First-principles data

## rutile IrO2 (101) grown on wurtzite-derived Mg2PN3 (100)
r2SCAN+rVV10 results
remark: this method failed a lab check: work of separation
W_sep: 2.94 J/m^2

## Pd (111)/ZrSi (210)
r2SCAN+rVV10 results
interfacial distance: 1.75 Å

## LaIr2 on CdS(000-1)
r2SCAN with HSE06 band edges results
remark: this method failed its lab check
n-type Schottky barrier height: 0.05 eV
p-type Schottky barrier height: 2.12 eV

## amorphous Sc0.5Ta0.5O1.71N0.19 on 4H-SiC
r2SCAN with hybrid band edges results
remark: a learned potential made the glass
hole barrier height: 1.625 eV

## WC-type MoP (0001) grown on rhombohedral Sb2Te3 (0001)
r2SCAN+rVV10 results
remark: this method failed a lab check: work of separation
W_sep: 2.54 J/m^2

## Ru(0001) on LiNbO3(11−20) (lithium niobate structure)
r2SCAN+rVV10 results
remark: this method failed a lab check: a work of adhesion's change between two substrates
W_sep: 1.55 J/m^2
adhesion work (no more than twice the surface energy of the metal): 1.55 J/m^2
equilibrium contact angle: 122 deg

## AlxGa1−xSb (x = 0.75)–Zn0.9375Mg0.0625Se0.1875Te0.8125 heterointerface on a (110) GaSb substrate
HSE06 with spin–orbit coupling results
valence band offset (Al0.75Ga0.25Sb relative to Zn0.9375Mg0.0625Se0.1875Te0.8125): 0.673 eV
calculated Eg(Al0.75Ga0.25Sb): 1.339 eV
calculated Eg(Zn0.9375Mg0.0625Se0.1875Te0.8125): 1.771 eV

## InP3/ZnO (10-10)
r2SCAN with HSE06 band edges results
remark: this method failed its lab check
n-type Schottky barrier height: -0.07 eV
p-type Schottky barrier height: 2.56 eV